DFT results

Fe2Pt3 (space group Fdd2), (100) surface, 9.2 Å film by PBEsol => E_surf 1.72 J m-2
orthorhombic Ir3CoSi2 (space group Pmc21), (110)-oriented surface, 10.4 Å thick by PBEsol => magnetization M 0.18 Bohr magnetons per atom